## a free-standing (011) film of 8 cation layers cut from polar orthorhombic (Pca21) Hf0.5Zr0.5O2, polar axis c, Hf and Zr in alternate planes, with 1 × (F⁻ added on the positive face and O replaced by F on the negative face) per 37 Å² cell
HSE06 on r2SCAN+rVV10 geometries results
remark: not checked against measurements; the bare film is only metastable
energy change from the bare film (per pair of charges put on the faces, taking up HF and giving off H2O, negative if favorable): -3.637 eV
change in ionisation energy from the bare film (from the bulk band edge, mean of both faces): 1.42 eV

## free-standing (100) slab of polar orthorhombic (Pca21) ZrO$_{2}$ with 6 cation layers, polar axis ∥ c, 1 O_ads (peroxide)/26 Å² on each face
PBEsol on r2SCAN+rVV10 geometries results
remark: not checked against measurements; the bare film is only metastable; it may have no barrier to the lower form; only metastable
energy change from the bare film (per O added as a peroxide, taking up O2, negative if favorable): -0.097 eV

## free-standing (101) slab of polar orthorhombic (Pca21) HfO$_{2}$ with 8 cation layers, c as the polar axis, biaxial strain of +1.5%, OH⁻/H⁺ adsorbed on the positive/negative polar surfaces, 1 each per 37 Å²
PBEsol on r2SCAN+rVV10 geometries results
remark: not checked against measurements; the bare film is only metastable
energy change from the bare film (per pair of charges put on the faces, taking up H2O, negative if favorable): -2.821 eV